At the r2SCAN+rVV10 level, a neutral Si_Sn center in SnSi₃Ge₄ (space group No. 25) (32-atom cell, from the pure elements) (remark: doubtful: it includes the strain energy of another functional's geometry) shows an E_form of -0.09 eV. At the optB88-vdW level, a neutral V_S center (next to 3 Hf) in HfNbS₄ (space group No. 164) (24-atom cell, from the pure elements) (remark: doubtful: it includes the strain energy of another functional's geometry) shows an E_form of 4.17 eV.